1. tetragonal germanium dioxide, point defect Hg_Ge, charge +1, spin 1/2, about D2h symmetry, nucleus: Ge with 6 O at 1.84 to 1.92 Å, 2.96 Å from the atom with the most spin, mean of 2 alike: DD-PBE0 on HSE06 geometries quadrupole coupling eQVzz/h of ⁷³Ge -20.6 MHz, net spin on the atom (in its Voronoi cell) 0.000 electrons
2. α-alumina (R-3c, #167), Ge_Al–Ge_Al complex, charge -1, spin 1/2, about C1 symmetry, nucleus: Ge with 6 O at 1.90 to 2.14 Å, part of the defect and with the most spin: hybrid DFT (HSE06) (remark: this charge is never the stable one) quadrupole coupling eQVzz/h of ⁷³Ge 35.8 MHz, field-gradient asymmetry η 0.21, net spin on the atom (in its Voronoi cell) 0.404 electrons, net s spin on the atom (in its PAW sphere) 0.399 electrons, net p spin on the atom (in its PAW sphere) 0.022 electrons, net d spin on the atom (in its PAW sphere) -0.001 electrons